DFT results

Fe2 Pd1 Pt1 [No. 123]
functional: vdW-DF-cx
remark: doubtful: it includes the strain energy of another functional's geometry
PtPd3–PtFe3 mixing energy (Pm-3m endmembers as reference): -95.31 meV/atom